DFT results

Formula & Case & Method & Remark & Result \\
\hline
Ru(0001) surface reaction step RuCl2(CO)3(s) + Si(CH3)3(s) → RuCl(CO)3(s) + SiCl(CH3)3(s), with (s) denoting an adsorbed surface species & - & harmonic transition-state theory on rev-vdW-DF2 & this method missed its lab check on barriers; a ligand is bound by another atom than usual; an earlier saddle may be higher & log10 of the reverse rate constant in s⁻¹ at 300 °C, per site at unit coverages 2.5 \\
In-Ga-O in the amorphous phase (In:Ga at. ratio 1:1) & O atom (neighbours Ga at 1.84 Å (which has 3 O), In at 2.15 Å (6 O), In at 2.16 Å (5 O); 2.44 Å from the defect) at an O vacancy holding one H (charge -1; as H on metal; the missing O was bonded to 2 In and 1 Ga; nearest metals Ga at 1.5 Å, In at 1.8 Å, In at 2.3 Å, Ga at 3.0 Å and Ga at 3.3 Å) & r²SCAN & such values missed their lab check; a learned potential made the glass; it may ionize in a larger cell; metals trap two of the electrons, and in HSE06 such forms are almost never as stable as charge +1; the sign means little, as η is near 1 & ¹⁷O C_Q 4.33 MHz; quadrupole asymmetry parameter η 0.93 \\
bare wurtzite ZnO(10-10) & ordered monolayer of the alcohol C12H26O (R-OH → RO* + H*, R = dodecyl, H* on a surface anion), 2.98 molecules per nm², 1 per cell & rev-vdW-DF2 & this kind of calculation missed its lab check; such changes were mostly too negative & work function shift ΔΦ on coating (vacuum-level step, excluding band bending) -0.77 eV \\
clean β-Si$_{3}$N$_{4}$(0001) surface & C atom (in C5H5Mg; bonded to H, 2 C and Mg; one of 2 alike) of reacted MgCp2 (split into C5H5Mg (on N and Si) and C5H5 (on Si)), areal coverage of 0.67 per square nanometer & PBEsol ΔSCF on r2SCAN+rVV10 geometries & not checked against measurements; the surface is metastable, as it has a lower form; other products may be lower & C 1s XPS chemical shift vs. C bonded to H, 2 C and Mg in gaseous Cp2Mg 0.20 eV \\